First-principles data

formula & symmetry & system & theory & net spin moment of the cell [μB] & largest spin moment on one atom [μB] \\
\hline
Pb$_7$Se$_4$Te$_3$ & Cm & neutral selenium-on-lead antisite (site 2 of 7), 42 atoms per supercell & DFT (PBEsol) & 1.959 & 0.536 \\